e + TaO(NH<sub>2</sub>)<sub>3</sub> → NH<sub>2</sub> + TaO(NH<sub>2</sub>)<sub>2</sub>+ + 2e (dissociative ionization, gas phase) by CCSD(T)//ωB97X-D3(BJ) (remark: not checked against measurements) => minimum energy thermochemically required for the reaction at 0 K 11.51 eV
gas-phase ion-pair formation e⁻ + iBu → iPr⁺ + CH2⁻ + e⁻, parent molecule: isobutyl radical by CCSD(T)//ωB97X-D3(BJ) (remark: not checked against measurements) => minimum energy thermochemically required for the reaction at 0 K 10.87 eV